Pd(111) contact on GaGeTe(0001); r²SCAN+rVV10 with HSE06 band edges (remark: this method failed a lab check: a barrier's change between two metals on one substrate); electron barrier: 0.60 eV; hole barrier: 0.20 eV
TiS on InGaP2(001); r²SCAN with HSE06 band edges (remark: this method failed its lab check); electron barrier: 0.83 eV; hole barrier: 0.90 eV
TiPt8/InGaAs2(001) Schottky contact; r²SCAN with HSE06 band edges (remark: this method failed its lab check); electron barrier: -0.11 eV; hole barrier: 0.63 eV
P63/mmc Ti3Al(0001) on Pnna SnWO4(010); r²SCAN+rVV10 (remark: this method failed a lab check: work of separation); work of separation: 1.74 J/m²
In0.625Al0.375As/InAs0.0625P0.9375 on InP(001); HSE06+SOC; electron barrier from the first layer into the second: -0.081 eV; hole barrier from the first layer into the second: 0.242 eV; computed first layer's gap: 1.149 eV; computed second layer's gap: 1.309 eV
junction between AlAsP (P content 56.25%) and AlGaAs (Al content 43.75%) on GaAs0.8125P0.1875(001); HSE06+SOC; electron barrier from the first layer into the second: 0.505 eV; hole barrier from the first layer into the second: -0.589 eV; computed first layer's gap: 1.969 eV; computed second layer's gap: 1.884 eV
RhF3(10-14)/cubic CdS(110) interface; r²SCAN+rVV10; work of separation: 1.54 J/m²; shortest distance across: 2.17 Å; interface dipole: 1.20 eV
Ni2In3 on Ge(110); r²SCAN with HSE06 band edges (remark: this method failed its lab check); electron barrier: 0.68 eV; hole barrier: -0.03 eV
single-layer WSe2 supported on Ti(11-20); r²SCAN+rVV10 (remark: the sheet didn't stay whole); unrelaxed work of separation: 1.847 J/m²; spacing: 2.309 Å; work function of the contact: 3.281 eV; change of vacuum level on adding the sheet: 0.852 eV
junction between InAs and In0.375Al0.625As0.5Sb0.5 on InAs(001); HSE06+SOC; electron barrier from the first layer into the second: 1.053 eV; hole barrier from the first layer into the second: -0.127 eV; computed first layer's gap: 0.300 eV; computed second layer's gap: 1.226 eV
a-Al0.9In0.1O1.5–GaN interface; r²SCAN with hybrid band edges (remark: a learned potential made the glass; this method failed a lab check: barrier for electrons); electron barrier: 1.355 eV
P41212 SiO2(001) on Fd-3m MgIn2S4(100); r²SCAN+rVV10 with HSE06 band edges; valence offset (film less substrate): -2.07 eV; conduction offset (film less substrate): 2.76 eV
Si3Ge(110) [diamond structure (100)] on top of Ca2SnO4(010); r²SCAN+rVV10 with HSE06 band edges; valence offset (film less substrate): 3.21 eV; conduction offset (film less substrate): -0.44 eV
Te solute in Rh at 700 K; r²SCAN; free energy of segregation to grain boundaries: -0.919 eV; segregation energy at the deepest site: -1.118 eV; volume added per dissolved atom: 6.102 Å³
RhTe(10-11) contact on MgCN2(11-20); r²SCAN+rVV10 with HSE06 band edges (remark: this method failed a lab check: a barrier's change between two metals on one substrate); electron barrier: 2.92 eV; hole barrier: 2.11 eV
Ag3Ni electrode on a-Al2O3; r²SCAN (remark: a learned potential made the glass; this method failed a lab check: effective work function on HfO₂); effective work function: 4.168 eV